vdW-DF-C09 predicts that the (11-20) surface of Nb2CN (P3m1) (6.6 Å thick film) has a theoretical energy gap of 0.00 eV. DFT (PBE) gives the (0001) surface of hcp Rh (P63/mmc) (6.5 Å film) (remark: doubtful: it includes the strain energy of another functional's geometry) an E_surf of 2.01 J m-2. rev-vdW-DF2 gives a sheet of BiMoN3 (P4mm) (1 layer) (remark: doubtful) a valence band maximum below the vacuum level of 8.38 eV. optB86b-vdW gives a sheet of SnGeSe4 (P2/m) (number of layers: 3) a work function Φ of 5.83 eV. vdW-DF2 predicts that a substitutional zinc impurity at the aluminum site (Zn_Al) in Ta3AlC2 MAX phase (with 25% zinc) has an electronic density of states near the Fermi level (within about 0.4 eV) of 0.289 states/eV per atom. DFT (PBE) predicts that a neutral interstitial fluorine atom (F_i) in zinc-blende indium arsenide (arsenic-rich, 32 atoms/cell) has a defect formation enthalpy ΔHf of -2.16 eV. Experiment gives SiC (F-43m) a smallest direct gap of 6.0 eV (3C, 298 K). DFT-LDA gives 3C-silicon carbide a theoretical lowest direct bandgap of 4.501 eV. In the lab, bulk As2Te3 (monoclinic, C2/m) shows a band gap of 1.0 eV (0 K). HSE06 hybrid DFT gives a sheet of arsenic telluride (As2Te3) (C2/m) (number of layers: 2) a theoretical energy gap of 0.84 eV.